{"formula": "Sc₂ZrAl₃", "sg": "Imma", "xc": "r2SCAN meta-GGA", "zz component of the Zr electric-field-gradient tensor in its principal axis system [×10²¹ V/m²]": 2.15, "zirconium electric field gradient (EFG) asymmetry parameter": 0.70, "Zr quadrupolar coupling magnitude [MHz]": 9.16, "highest-frequency Zr NQR line [MHz]": 2.55}
{"formula": "Pt₃Ag₅", "sg": "R3̄m", "xc": "r2SCAN meta-GGA", "incompressibility [GPa]": 159}
{"formula": "Cs2MoBrCl5", "sg": "I4mm", "xc": "r²SCAN+U+rVV10", "in-plane (ab) hole effective mass [m_e]": 3.8, "hole effective mass along the c axis [m_e]": 17}
{"formula": "SrMgAgAl₂", "sg": "Imm2", "xc": "r2SCAN meta-GGA", "ρλ product along the least favorable axis [×10⁻¹⁶ Ω m²]": 15.2}
{"formula": "AgCuSn₂Te₄", "sg": "Fmm2", "xc": "r²SCAN+rVV10", "shear modulus G [GPa]": 11.8, "E [GPa]": 31.1, "ν": 0.32, "ρ [g cm⁻³]": 6.17, "inverse volume compressibility [GPa]": 17.5, "universal anisotropy index A^U": 6.2}
{"formula": "La₈RuAg₂", "sg": "C2/m", "xc": "r2SCAN meta-GGA", "formation enthalpy [eV atom⁻¹]": -0.17}
{"formula": "C₅H₈O₅Zn", "sg": "P2₁/c", "xc": "r2SCAN meta-GGA", "r2SCAN-calculated gap in the absence of spin-orbit effects [eV]": 4.74}
{"formula": "InAl(BO₃)₂", "sg": "R3̄", "xc": "r2SCAN meta-GGA", "bulk/shear modulus ratio": 1.86, "P-wave velocity V_P [km/s]": 8.50, "transverse speed of sound [km/s]": 4.75, "mean sound speed [km/s]": 5.29, "Debye temperature T_D [K]": 754, "lower limit of lattice thermal conductivity [W/m-K]": 2.3}